Simulation summary

compound & space group & case & theory & distance from the Be atom to its nearest neighbour, O (charge 0) [Å] & displacement of the Be atom from the lattice site (charge 0) [Å] & distance from the Be atom to its nearest neighbour, O (charge -1) [Å] & displacement of the Be atom from the lattice site (charge -1) [Å] & distance from the Be atom to its nearest neighbour, O (charge -2) [Å] & displacement of the Be atom from the lattice site (charge -2) [Å] \\
\hline
α-quartz germania & P3121, No. 152 & Be incorporated on the Ge sublattice & DD-RSH-CAM & 1.51 & 0.19 & 1.53 & 0.40 & 1.60 & 0.03 \\